Calculated properties

## Ba2GeSe4 (P21/m)
HSE06 results
calculated Eg: 2.4 eV

## BeP2 (I4_1/amd, no. 141)
HSE06 results
volume: 16 Å^3/atom

## PdK3H3 (P4/mmm, no. 123)
r2SCAN+rVV10 results
formation energy from the elements: -0.3 eV per atom

## Ta3O7F (Amm2)
r2SCAN, of the electrons alone, at long wavelengths results
optical anisotropy Δn: 0.459
refraction index: 2.113

## Cu3NaTe2 (C2/m, no. 12)
r2SCAN results
low-frequency dielectric constant: 19

## CdTm2Ge2 (P4/mbm, no. 127)
r2SCAN results
volume: 21 Å^3/atom

## Zn2NaKP2 (Pmma, no. 51)
r2SCAN+rVV10 results
total magnetic moment per atom: 0.0 μ_B/atom

## Pd3Sr3GeP2 (P-6m2, no. 187)
r2SCAN+rVV10 results
mass density: 5.87 g/cm^3
formation energy with respect to competing phases: 26 meV per atom
E_coh per atom: 4.35 eV per atom
Fermi-level density of states: 0.48 per eV per atom